[r2SCAN+SOC] GaZnHfMg [Pmmm]: N(E) within ~0.2 eV of E_F = 0.311 states/eV per atom, mean Fermi velocity ⟨v_F⟩ = 6.585 10⁵ m/s
[WC] Al2CuIrRu2 [F222]: N(E) within ~0.2 eV of E_F = 0.834 states/eV per atom
[TPSS] ScZrRuCo [P4mm]: N(E) within ~0.2 eV of E_F = 0.426 states/eV per atom, mean Fermi velocity ⟨v_F⟩ = 3.425 10⁵ m/s
[GGA-PBEsol] Ba [Im-3m]: N(E) within ~0.2 eV of E_F = 1.284 states/eV per atom, mean Fermi velocity ⟨v_F⟩ = 3.932 10⁵ m/s, Hill shear modulus = 6.43 GPa, E_Hill = 15.61 GPa, elastic modulus C11 = 12.71 GPa, elastic modulus C12 = 7.26 GPa; vs experiment: shear modulus = 4.9 GPa (bcc), Young's modulus = 12.85 GPa (bcc (A2), 298 K), C11 = 12.6 GPa (single crystal), C12 = 8 GPa (single crystal)